Simulation summary

crystal & system & theory & remark & result \\
\hline
antiparallel SnS$_{2}$ bilayer undergoing an interlayer translation from the AbC AcB to the AbC BaC registry & under a vertical pressure of 2 GPa, sites lettered from the bottom, anions in capitals & rev-vdW-DF2 & not checked against measurements & critical shear stress for interlayer sliding 795 MPa \\
reaction of Si(OH)$_{3}$-Si(OH)$_{3}$ with H2O in water breaking the Si-Si bond (Si cluster model) & 3 further explicit waters, in pure water, an alternative to the lowest path found, associative path & ωB97M-V/SMD//B3LYP-D4 & this method missed its lab check & Δ‡G at 25 °C (greatest increase from the reactants or any preceding local minimum) 116.2 kJ mol⁻¹ \\
F-substituted α-Al$_{2}$O$_{3}$(1$\bar{1}$02) (initially bare, 8.2 O replaced per nm², 2 F per replaced O) & removal of one surface atom as AlF3(g), 1.22 nm² cell & RPBE//r²SCAN+rVV10 & not checked against measurements; a rebuilt layer, which a real surface needn't reach; an upper bound & E$_{removal}$ (easiest site found, any ligands from the surface) 2.18 eV \\
zincblende SiC & B on the C site neighboring B on the Si site ($\mathrm{B_{C}}$–$\mathrm{B_{Si}}$), 3C polytype, charge -1, C3v symmetry & HSE06 at r²SCAN's lattice & - & d$_{avg}$(B–C) for the defect B nearest to C (3 C neighbors) 1.696 Å; d$_{avg}$(B–Si) for the defect B nearest to Si (3 Si neighbors) 1.934 Å \\
Ge(110) surface with each top-layer Ge bonded to one H, after 8.8 O/nm² are adsorbed & reaction H2O(g) → O(surface) + H2(g), 1.36 nm² cell & RPBE//r²SCAN+rVV10 & r2SCAN+rVV10 missed its lab check on metals & coverage-averaged reaction energy, 0 → this coverage -0.04 eV \\
α-quartz SiO$_{2}$ & F on the O site neighboring an O vacancy defect ($\mathrm{F_{O}}$–$\mathrm{Vac_{O}}$), net spin 1 μB at charge 0 and 0 μB at charge -1, in a metastable form at charge -1 & hybrid DFT (HSE06) & such values missed their lab check & emission linewidth at 0 K for hole capture by the -1 charge state 0.67 eV \\
zinc blende Al$_{0.67}$Sc$_{0.33}$N co-doped with 8.33% Ca and 8.33% Si on the cation sites & stress-free, one quasi-random Al24Sc16Si4Ca4N48 cell & HSE06 on r²SCAN+rVV10 geometries & not checked against measurements & ΔE relative to wurtzite 91.3 meV per formula unit \\
clausthalite (PbSe) & interstitial Ta atom ($\mathrm{Ta_{i}}$), with the pure elements as reservoirs & rev-vdW-DF2 with HSE06 band edges & a lower state may be missing; an unsure finite-size correction; not checked against measurements & E$_{form}$ (E$_{F}$ at midgap) 1.83 eV; lowest-formation-energy charge state at midgap 5 e \\